Simulation summary

At the r²SCAN level, tetragonal LaPd₆Te₂ (lanthanum palladium telluride) (space group No. 107) shows a ρ_calc of 9.35 g/cm³, a decomposition energy ΔE_d (compound minus competing phases) of 95 meV atom⁻¹, an atomisation energy per atom of 4.21 eV/atom and a D(E_F) of 0.40 per eV per atom.

At the GGA-PBEsol level, triclinic La₈MgGa₇O₂₄ (lanthanum magnesium gallium oxide) (space group No. 2) shows a ρ_calc of 7.06 g/cm³ and a D(E_F) of 0.43 per eV per atom.